Calculated properties

With HSE06 with spin-orbit coupling where it matters, we obtain for Ca₃AsN (space group Pnma, No. 62) (carriers: both) a CBM effective mass of 0.43 m0.
With r2SCAN+rVV10, we obtain for BaNaAs (space group P6̄2m, No. 189) a magnetization M of 0.00 μB/atom.
With r2SCAN+rVV10, for the best-conducting or the mean polarisation, we obtain for HgI4 (space group C222) (remark: above a zero of ε1 at 2.47 eV that is too damped to count) a lowest plasmon energy ħω_p (highest-conductivity or averaged polarization) of 4.08 eV.
With r²SCAN, we obtain for BiOHF₂ (space group Cc, No. 9) a mass density of 6.84 g/cc, an energy above the lowest-energy combination of other phases of 58 meV/atom and an E_coh per atom of 3.74 eV atom⁻¹.